First-principles data

Task: estimate the DFT-r2SCAN result for intermetallic PdCu3Au4 (#123).
Answer: compression modulus 161 GPa

Task: estimate the r²SCAN+rVV10 result for copper beryllium aluminum telluride (CuBe2AlTe4) (#121).
Answer: ΔEf -0.4 eV atom⁻¹